First-principles data

Q: What does r²SCAN+D3(BJ)-ATM+SOC give for CaLa3Se4 [#65]?
A: The density of states within about 0.4 eV of the Fermi level is 0.511 states/eV per atom.

Task: estimate the r²SCAN+SOC result for the F_B defect in HfCo2B2 [#139] (1 in 10).
Answer: density of states within about 0.4 eV of the Fermi level 0.532 states/eV per atom

Task: estimate the r²SCAN result for Hf4FeGa [#124].
Answer: density of states within about 0.4 eV of the Fermi level 0.955 states/eV per atom

Q: What does r²SCAN give for the orthorhombic CsMnO4(001) surface [#62] (4.0 Å film)?
A: The ionization potential is 7.51 eV.

Q: What does PBEsol give for the Li_i^0 defect in hexagonal LaH3O3 (28-atom cell, from the pure elements) (remark: doubtful: the cell isn't fully relaxed)?
A: The defect formation energy is 0.53 eV.

Q: What does rVV10 give for a neutral H vacancy in ScHCl [R-3m] (24-atom cell)?
A: The density of states within about 0.4 eV of the Fermi level is 0.150 states/eV per atom.

Q: What does HSE06 give for the YCuO3(100) surface [#62] (12.4 Å film)?
A: The mean distance to the nearest neighbour is 1.904 Å, the distance between the film's outermost nuclei is 11.11 Å and the shortest distance between two atoms is 1.796 Å.

Task: estimate the HSE06 result for the Mn(0001) surface [#194] (9.9 Å film).
Answer: density of states within about 0.2 eV of the Fermi level 0.587 states/eV per atom

Task: estimate the HISS result for a neutral Zr-on-Mn antisite in Na2MnZrSe4 [P2/m] (32-atom cell) (remark: not the ground state).
Answer: calculated widest gap near the Fermi level 1.216 eV, calculated gap between filled and empty levels 0.000 eV, net spin moment of the cell 15 μB and largest spin moment on one atom 4.663 μB

Q: What does r²SCAN give for B2Si2Ge2AsP [#81]?
A: The calculated band gap is 0.32 eV.

Q: What does PBEsol+SOC give for the (100) surface of NpOs2Si2 [I4/mmm] (4.1 Å film)?
A: The density of states within about 0.2 eV of the Fermi level is 1.436 states/eV per atom, the largest spin moment on one atom is 2.163 μB and the largest orbital moment on one atom, in size is 1.933 μB.

Task: estimate the PBEsol result for the Ni_Au defect in AuTlS2 [#127] (1 in 8).
Answer: substitution energy -0.39 eV

Task: estimate the HSE06 result for the V_Ge^0 defect (3-fold site) in Sr2PdGe2 [#12] (30-atom cell).
Answer: density of states within about 0.4 eV of the Fermi level 0.431 states/eV per atom

Task: estimate the r²SCAN result for Fe3Ni4Ga [#139].
Answer: density of states within about 0.2 eV of the Fermi level 0.532 states/eV per atom, spin polarisation near the Fermi level -44.48 % and largest spin moment on one atom 2.928 μB

Q: What does HSE06 give for the Ge_P defect in KPO2F2 [#62] (1 in 4)?
A: The calculated widest gap near the Fermi level is 3.745 eV, the calculated gap between filled and empty levels is 2.052 eV, the net spin moment of the cell is 1 μB and the largest spin moment on one atom is 0.453 μB.

Task: estimate the HSE12 result for a sheet of AgGaP2Se6 [P-31c] (2 layers).
Answer: ionization potential 6.26 eV